Computed values

r2SCAN+rVV10 run on a free-standing (110) film of 8 cation layers cut from monoclinic (P21/c) ZrO2, with 2 × (O replaced by 2 F) on each face per 39 Å² cell (remark: not checked against measurements) finished: mean interplanar spacing of cation planes 1 and 2 over both film surfaces, indexed from each surface inwards = 1.579 Å, mean interplanar spacing of cation planes 2 and 3 over both film surfaces, indexed from each surface inwards = 2.072 Å, mean interplanar spacing of cation planes 3 and 4 over both film surfaces, indexed from each surface inwards = 1.552 Å, mean interplanar spacing of cation planes 4 and 5 over both film surfaces, indexed from each surface inwards = 2.096 Å
r2SCAN+rVV10 run on a free-standing (001) film of 6 cation layers cut from antipolar orthorhombic (Pbca) Hf0.5Zr0.5O2, indexed on a 10.0 × 5.2 × 5.1 Å cell, Hf and Zr in alternate planes, bare (remark: not checked against measurements) finished: mean interplanar spacing of cation planes 1 and 2 over both film surfaces, indexed from each surface inwards = 2.491 Å, mean interplanar spacing of cation planes 2 and 3 over both film surfaces, indexed from each surface inwards = 2.534 Å, mean interplanar spacing of cation planes 3 and 4 over both film surfaces, indexed from each surface inwards = 2.529 Å
r2SCAN+rVV10 run on a free-standing (001) film of 7 cation layers cut from tetragonal (P42/nmc) HfO2, indexed on a 3.6 × 3.6 × 5.2 Å cell, bare (remark: not checked against measurements) finished: mean interplanar spacing of cation planes 1 and 2 over both film surfaces, indexed from each surface inwards = 2.628 Å, mean interplanar spacing of cation planes 2 and 3 over both film surfaces, indexed from each surface inwards = 2.599 Å, mean interplanar spacing of cation planes 3 and 4 over both film surfaces, indexed from each surface inwards = 2.590 Å
r2SCAN+rVV10 run on free-standing wz-ZnO(0001) (bulk space group P6_3mc, thickness of 4 cation layers), bare, faces named by its polarization as cut (remark: not checked against measurements; the film left that phase as it relaxed, and what it became depends on the search) finished: separation of cation layers 1 and 2 (layer 1 at the face with positive polarization charge) = 2.362 Å, separation of cation layers 2 and 3 (layer 1 at the face with positive polarization charge) = 2.435 Å, separation of cation layers 3 and 4 (layer 1 at the face with positive polarization charge) = 2.360 Å
r2SCAN+rVV10 run on free-standing SnO2 in the rutile structure (P42/mnm, (100) slab, thickness = 8 cation layers), unpassivated (remark: not checked against measurements) finished: mean interplanar spacing of cation planes 1 and 2 over both film surfaces, indexed from each surface inwards = 2.404 Å, mean interplanar spacing of cation planes 2 and 3 over both film surfaces, indexed from each surface inwards = 2.377 Å, mean interplanar spacing of cation planes 3 and 4 over both film surfaces, indexed from each surface inwards = 2.378 Å, mean interplanar spacing of cation planes 4 and 5 over both film surfaces, indexed from each surface inwards = 2.378 Å
r2SCAN+rVV10 run on a free-standing (10-11) film of 8 cation layers cut from hexagonal (P-3m1) La2O3, indexed on a 3.9 × 3.9 × 6.1 Å cell, bare (remark: not checked against measurements) finished: mean interplanar spacing of cation planes 1 and 2 over both film surfaces, indexed from each surface inwards = 3.002 Å, mean interplanar spacing of cation planes 2 and 3 over both film surfaces, indexed from each surface inwards = 2.930 Å, mean interplanar spacing of cation planes 3 and 4 over both film surfaces, indexed from each surface inwards = 2.944 Å, mean interplanar spacing of cation planes 4 and 5 over both film surfaces, indexed from each surface inwards = 2.985 Å
r2SCAN+rVV10 run on self-standing CeO2(110) film of 3 cationic layers derived from the bulk Fm-3m fluorite structure, unpassivated (remark: not checked against measurements) finished: mean interplanar spacing of cation planes 1 and 2 over both film surfaces, indexed from each surface inwards = 1.796 Å
r2SCAN+rVV10 run on free-standing wz-GaN(10-10) (bulk space group P6_3mc, thickness of 6 cation layers), 2×1 lateral supercell (A = 33 Å²), top and bottom surfaces each carrying 3 H2O (remark: not checked against measurements) finished: mean interplanar spacing of cation planes 1 and 2 over both film surfaces, indexed from each surface inwards = 2.764 Å, mean interplanar spacing of cation planes 2 and 3 over both film surfaces, indexed from each surface inwards = 2.755 Å, mean interplanar spacing of cation planes 3 and 4 over both film surfaces, indexed from each surface inwards = 2.755 Å